Formula, System, Functional, Remark, Result
the reaction CH3N(CH2)CH2* → CH3NCH2* + CH2* on Al/Sc-terminated Al3Sc(111), -, harmonic transition-state theory on RPBE//rev-vdW-DF2, -, "lg(k_fwd/s⁻¹) at 200 °C 0.1; lg(k_fwd/s⁻¹) at 300 °C 2.4; lg(k_fwd/s⁻¹) at 400 °C 4.0; log10 of the reverse rate constant in s⁻¹ at 300 °C, per site at unit coverages -5.3"
"cleavage of hydrogen from surface-bound CHCHNH, with CHCHN and H both staying adsorbed, on NiSi2(111) terminated by silicon", -, harmonic transition-state theory on r²SCAN+rVV10//rev-vdW-DF2, the same calculation in rev-vdW-DF2 missed its lab check on barriers, "lg(k_fwd/s⁻¹) at 200 °C 1.5; lg(k_fwd/s⁻¹) at 300 °C 3.5; lg(k_fwd/s⁻¹) at 400 °C 4.8; log10 of the reverse rate constant in s⁻¹ at 300 °C, per site at unit coverages 7.7"
decomposition of adsorbed Ti(NH)F2 to adsorbed TiF2 and adsorbed NH on N/Ti-terminated TiN(100), -, harmonic transition-state theory on r²SCAN+rVV10//rev-vdW-DF2, "the same calculation in rev-vdW-DF2 missed its lab check on barriers; the barrier may be too low, as DFT didn't follow the whole path", "lg(k_fwd/s⁻¹) at 200 °C -13.9; lg(k_fwd/s⁻¹) at 300 °C -9.4; lg(k_fwd/s⁻¹) at 400 °C -6.2; log10 of the reverse rate constant in s⁻¹ at 300 °C, per site at unit coverages 5.5"
MoO(C6H6)(a) → MoO(a) + C6H6(a) on the molybdenum (321) surface, -, harmonic transition-state theory on rev-vdW-DF2, this method missed its lab check on barriers; no saddle was found on the path, "lg(k_fwd/s⁻¹) at 200 °C 9.1; lg(k_fwd/s⁻¹) at 300 °C 9.9; lg(k_fwd/s⁻¹) at 400 °C 10.6; log10 of the reverse rate constant in s⁻¹ at 300 °C, per site at unit coverages 11.5"
reaction Ru(C2H5)Cp(CO)2* → Ru(CH3CH)Cp(CO)2* + H* on Ru(0001) precovered with 1.9 (Cp) per nm², surface cell area 1.59 nm², harmonic transition-state theory on rev-vdW-DF2, "this method missed its lab check on clean surfaces' barriers; may be too fast, as any rise to the separated fragments isn't counted", lg(k_fwd/s⁻¹) at 200 °C 9.1; lg(k_fwd/s⁻¹) at 300 °C 9.8; lg(k_fwd/s⁻¹) at 400 °C 10.4; decadic logarithm of the reactive sticking coefficient at 300 °C in the absence of blocking by the layer 0.0
reaction W((CH3)3CN)(N(CH3)2)2* → W(N(CH3)2)2* + (CH3)3CN* on Si-terminated tetragonal WSi2(112), -, harmonic transition-state theory on r²SCAN+rVV10//rev-vdW-DF2, the same calculation in rev-vdW-DF2 missed its lab check on barriers, "lg(k_fwd/s⁻¹) at 200 °C 0.1; lg(k_fwd/s⁻¹) at 300 °C 2.4; lg(k_fwd/s⁻¹) at 400 °C 3.9; log10 of the reverse rate constant in s⁻¹ at 300 °C, per site at unit coverages -0.6"
reaction Ir(acac)3* → Ir(CH3C(O)CC(CH3)O)(acac)2* + H* on Ir(111) precovered with 1.9 acac per nm², "1.61 nm² cell, acac: acetylacetonate", harmonic transition-state theory on rev-vdW-DF2, "this method missed its lab check on clean surfaces' barriers; the barrier may be too high, as the path starts above the reactants' lowest state; may be too fast, as any rise to the separated fragments isn't counted", lg(k_fwd/s⁻¹) at 200 °C 2.3; lg(k_fwd/s⁻¹) at 300 °C 3.6; lg(k_fwd/s⁻¹) at 400 °C 4.5
decomposition of surface-bound SiH3SiH2 to surface-bound SiH3 and SiH2 on silicon-terminated CoSi2(111), -, harmonic transition-state theory on r²SCAN+rVV10//rev-vdW-DF2, the same calculation in rev-vdW-DF2 missed its lab check on barriers; a bond is so stretched that an adsorbate may be little more than its pieces; no saddle was found on the path, lg(k_fwd/s⁻¹) at 200 °C 12.5; lg(k_fwd/s⁻¹) at 300 °C 12.7; lg(k_fwd/s⁻¹) at 400 °C 12.8
SiH4* dissociation to SiH3* + H* on Si/Rh(111) with 9.9 Si atoms/nm², surface cell area 1.01 nm², harmonic transition-state theory on optB88-vdW//rev-vdW-DF2, the same calculation in rev-vdW-DF2 missed its lab check on clean surfaces' barriers, "lg(k_fwd/s⁻¹) at 200 °C 7.8; lg(k_fwd/s⁻¹) at 300 °C 8.4; lg(k_fwd/s⁻¹) at 400 °C 8.9; log10 of the reverse rate constant in s⁻¹ at 300 °C, per site at unit coverages 1.6; log10 of the probability of reaction per surface impingement from the gas at 300 °C -2.9"
Me-amd* + H2O* → HMe-amd* + OH* on the Ni(111) surface, "HMe-amd: N,N'-dimethylacetamidine, Me-amd: N,N'-dimethylacetamidinate", harmonic transition-state theory on RPBE//rev-vdW-DF2, -, "lg(kf/s⁻¹) at 200 °C, site-normalised, unit coverages 4.8; lg(kf/s⁻¹) at 300 °C, site-normalised, unit coverages 5.7; lg(kf/s⁻¹) at 400 °C, site-normalised, unit coverages 6.3; log10 of the reverse rate constant in s⁻¹ at 300 °C, per site at unit coverages 11.4"
the reaction Al(CH3)3* → Al(CH3)2* + CH3* on Al/Ni-terminated NiAl(110) precovered with 4.3 CO per nm², 0.94 nm² cell, harmonic transition-state theory on optB88-vdW//rev-vdW-DF2, "the same calculation in rev-vdW-DF2 missed its lab check on clean surfaces' barriers; may be too fast, as any rise to the separated fragments isn't counted", lg(k_fwd/s⁻¹) at 200 °C 10.4; lg(k_fwd/s⁻¹) at 300 °C 10.8; lg(k_fwd/s⁻¹) at 400 °C 11.1; decadic logarithm of the reactive sticking coefficient at 300 °C in the absence of blocking by the layer 0.0
"splitting of surface-bound SiCl2 into surface-bound SiCl and one chlorine adatom on the silicon/titanium-terminated (131) face of C54 TiSi2 (a-axis shortest, c-axis longest)", -, harmonic transition-state theory on RPBE//rev-vdW-DF2, -, "lg(k_fwd/s⁻¹) at 200 °C 12.3; lg(k_fwd/s⁻¹) at 300 °C 12.3; lg(k_fwd/s⁻¹) at 400 °C 12.3; log10 of the reverse rate constant in s⁻¹ at 300 °C, per site at unit coverages 8.0; log10 of the probability of reaction per surface impingement from the gas at 300 °C 0.0"
reaction MoCl* + H* → Mo* + HCl* on Mo/Si-terminated tetragonal MoSi2(110), -, harmonic transition-state theory on optB88-vdW//rev-vdW-DF2, the same calculation in rev-vdW-DF2 missed its lab check on barriers; a lower minimum lies just before the saddle, "lg(kf/s⁻¹) at 200 °C, site-normalised, unit coverages -10.3; lg(kf/s⁻¹) at 300 °C, site-normalised, unit coverages -6.3; lg(kf/s⁻¹) at 400 °C, site-normalised, unit coverages -3.5"
"surface reaction Hf(NH)Cl4_ads → Hf(NH)Cl3_ads + Cl_ads on HfN(100), Hf/N termination", -, harmonic transition-state theory on RPBE//rev-vdW-DF2, "the program warned about an electronic state; the barrier may be too low, as DFT didn't follow the whole path", "lg(k_fwd/s⁻¹) at 200 °C 7.2; lg(k_fwd/s⁻¹) at 300 °C 8.2; lg(k_fwd/s⁻¹) at 400 °C 8.8; log10 of the reverse rate constant in s⁻¹ at 300 °C, per site at unit coverages 4.5"
elementary step SiH2Cl2* → SiHCl2* + H* on the Si-terminated (011) surface of MnP-type RhSi (axes b < a < c), -, harmonic transition-state theory on optB88-vdW//rev-vdW-DF2, the same calculation in rev-vdW-DF2 missed its lab check on barriers, "lg(k_fwd/s⁻¹) at 200 °C 11.2; lg(k_fwd/s⁻¹) at 300 °C 11.3; lg(k_fwd/s⁻¹) at 400 °C 11.4; log10 of the reverse rate constant in s⁻¹ at 300 °C, per site at unit coverages 2.3; log10 of the probability of reaction per surface impingement from the gas at 300 °C -0.3"
Al(CH3CH(CH3)O)Cl* → AlCl* + CH3CH(CH3)O* on the Al-terminated Al3Ti(110) surface, -, harmonic transition-state theory on r²SCAN+rVV10//rev-vdW-DF2, the same calculation in rev-vdW-DF2 missed its lab check on barriers; the saddle has no imaginary mode on a rigid slab, "lg(k_fwd/s⁻¹) at 200 °C 5.0; lg(k_fwd/s⁻¹) at 300 °C 6.3; lg(k_fwd/s⁻¹) at 400 °C 7.2; log10 of the reverse rate constant in s⁻¹ at 300 °C, per site at unit coverages 10.7"